DFT results

Task: estimate the DFT-LDA result for GeBi₂Te₄ (#166) (uniaxial strain ε = -1.2% along [11-20]).
Answer: effective mass of electrons 0.09 m_e

Task: estimate the SCAN+rVV10 result for RhFe₄Nb (#216) (↑↑ spin arrangement).
Answer: computed band-gap energy 0.00 eV

Q: What does SCAN+rVV10 give for AlIn₂P₃ (#12)?
A: The electronic density of states near the Fermi level (within about 0.2 eV) is 0.292 states/eV per atom.

Q: What does HSE06 hybrid DFT give for Co₂Mn₃ (#15)?
A: The electronic density of states near the Fermi level (within about 0.2 eV) is 0.847 states/eV per atom.